Computed values

Within r²SCAN+U, ReV2O6 [P4_2/mnm] is found to have a largest atomic moment of 1.38 μB, a magnetisation of 0.62 T, a size of the spin polarisation at Fermi level of 100 % and a lead of parallel spins over the best other order of 29 meV per magnetic atom. Within r²SCAN+rVV10, Ba4KSb3O [I4/mcm] is found to have a formation energy of -1.58 eV per atom. Within r²SCAN+rVV10, TlLu2AuSe4 [R-3m] is found to have a net magnetic moment of 0.00 μB per atom. Within r²SCAN+U, KMgCr2F9 [P3m1] is found to have a formation energy of -3.24 eV per atom.